Calculated properties

Formula  Space group  Case  Theory  Remark  Result
Y<sub>6</sub>AsPSb<sub>4</sub>  #65  -  CHGNet 0.3.0 (machine-learned potential)  -  bulk modulus 50 GPa
TiIrCuAl  #216  neutral vacant Cu site, 32-atom host supercell, chemical potentials taken from the elemental phases  DFT-HSE06  doubtful: it includes the strain energy of another functional's geometry  formation energy 0.48 eV
L21 FeCo<sub>2</sub>Ga  -  Na atom occupying a Fe lattice site, 1 out of 8  DFT-PBEsol  -  lattice constant a 5.653 Å; mean distance from the doped site to its 8 nearest neighbours 2.545 Å; change in volume per atom 0.880 %
Rb<sub>2</sub>LaBiS<sub>4</sub>  #10  neutral vacant S site (next to 1 Bi and 2 La), 32-atom host supercell, chemical potentials taken from the elemental phases  SOGGA  doubtful: it includes the strain energy of another functional's geometry  formation energy 3.35 eV
Zr<sub>8</sub>In<sub>2</sub>C<sub>3</sub>N<sub>3</sub>  #164  neutral vacant C site (site 2 of 2), calculated in a cell of 48 atoms  HISS  -  density of states within about 0.4 eV of the Fermi level 0.254 states/eV per atom
Zn<sub>6</sub>S<sub>2</sub>Se<sub>3</sub>Te  #8  neutral vacant Zn site (site 6 of 6), calculated in a cell of 36 atoms  DFT-r2SCAN  -  mean outward shift of the defect site's first shell of neighbours 0.002 Å; largest shift of a host atom 0.126 Å
BaAg2Sn3  P6/mmm  -  DFT-r2SCAN  -  lattice constant a 6.381 Å; lattice constant c 4.599 Å
YZrB<sub>4</sub>  #191  neutral vacant B site, calculated in a cell of 24 atoms  DFT (LDA)  -  density of states within about 0.4 eV of the Fermi level 0.294 states/eV per atom
ZrFeNi<sub>4</sub>  #216  -  DFT-r2SCAN  -  volume 12.5 Å³/atom
WGe<sub>2</sub>(101)  #139  9.2-Å-thick slab  TASK  -  density of states within about 0.2 eV of the Fermi level 0.361 states/eV per atom
Ti<sub>3</sub>Nb<sub>2</sub>Al<sub>2</sub>(0001)  #166  13.3-Å-thick slab  DFT-r2SCAN  -  mean distance to the nearest neighbour 2.610 Å; distance between the film's outermost nuclei 11.98 Å; shortest distance between two atoms 2.557 Å
V<sub>2</sub>CrPd  #40  -  PBEsol+DMFT  -  largest lasting moment of a d shell in the paramagnet 0.963 μB; largest instantaneous moment of a d shell 2.284 μB; mass enhancement of the quasiparticles 1.595
Hf<sub>2</sub>Mo<sub>3</sub>Si<sub>4</sub>(010)  #14  10.0-Å-thick slab  HSEsol  doubtful: it includes the strain energy of another functional's geometry  surface energy 2.59 J/m2
ZrNi<sub>5</sub>Pt<sub>3</sub>  #44  -  DFT-PBEsol  -  volume 13.0 Å³/atom
MoCo3Si4  R3  neutral N interstitial, 32-atom cell, from the pure elements  DFT-PBEsol  -  formation energy 1.14 eV
Cu<sub>2</sub>FeAlO<sub>4</sub>(11-20)  #164  7.0-Å-thick slab  DFT-HSE06  -  net magnetic moment 0.62 μB/atom
VMoIr<sub>10</sub>  #44  -  DFT-PBEsol  -  volume 14.0 Å³/atom
TiPd<sub>3</sub>Zn<sub>4</sub>  #123  -  BEEF-vdW  -  volume 15.1 Å³/atom
ordered Hf<sub>0.5</sub>Ti<sub>0.5</sub>ZrO  #6  -  DFT-HSE06  -  transverse speed of sound in a polycrystal 3.706 km/s; elastic Debye temperature 498.8 K
Ti4Mo3Al9  P4/mmm  neutral Ti vacancy (site 3 of 3), 32-atom cell, from the pure elements  DFT-r2SCAN  -  formation energy 1.73 eV
PdAuAgIn  I-4m2  -  optPBE-vdW  doubtful: it includes the strain energy of another functional's geometry  formation energy -0.22 eV/atom
MgYRh  Pnma  Ag substituting for Mg, 1 in 8  DFT-r2SCAN  -  substitution energy 0.27 eV
WTi<sub>2</sub>IrO<sub>8</sub>  #35  neutral vacant O site (site 3 of 4), 24-atom host supercell, chemical potentials taken from the elemental phases  DFT-HSE06  doubtful: it includes the strain energy of another functional's geometry  formation energy 3.82 eV
CaLa<sub>2</sub>CoO<sub>6</sub>  #148  Zr atom occupying a La lattice site, 1 out of 8  DFT-r2SCAN  -  substitution energy -1.28 eV